## MoWSe2Te2 (space group P-6m2), W_i⁰, periodic cell with 24 atoms
rev-vdW-DF2 results
largest displacement magnitude among host-lattice atoms: 1.183 Å

## NaSbSeTe (space group Pmn21), Se_i⁰, periodic cell with 32 atoms
PBE+D3(BJ) results
largest displacement magnitude among host-lattice atoms: 1.173 Å